{"compound": "KLiTa2O6", "space_group": "C2", "method": "DFT (LDA)", "m_h* (harmonic average over directions) [m₀]": 1.553}
{"compound": "AlB6N7", "space_group": "Fmm2", "method": "GFN1-xTB (tight binding)", "m_h* (harmonic average over directions) [m₀]": 1.857}
{"compound": "ordered HfSn0.5Ge0.5O4", "space_group": "Cmmm", "system": "ε_biax = +0.5% in the (001) plane", "method": "DFT-PBEsol", "m_h* (harmonic average over directions) [m₀]": 1.741, "strain energy [meV per atom]": 0.532, "average in-plane stress (tensile positive) [GPa]": 1.814}
{"compound": "ordered CuIn0.5Ga0.5O2", "space_group": "C2/m", "system": "+2% strain along [001], no Poisson relaxation", "method": "DFT-r2SCAN", "remark": "doubtful", "m_h* (harmonic average over directions) [m₀]": 2.666}
{"compound": "CdZn3Se2Te2", "space_group": "Pm", "system": "at 1.5 GPa", "method": "DFT-PBEsol", "remark": "doubtful", "m_h* (harmonic average over directions) [m₀]": 0.452}
{"compound": "HfSiN2O", "space_group": "P21", "method": "PBE+U", "m_h* (harmonic average over directions) [m₀]": 2.646}
{"compound": "MgF2", "space_group": "Pa-3", "system": "at 5 GPa", "method": "DFT-PBEsol", "remark": "doubtful", "m_h* (harmonic average over directions) [m₀]": 2.863}
{"compound": "LaHfNO2", "space_group": "Imma", "method": "PW91", "m_h* (harmonic average over directions) [m₀]": 0.500}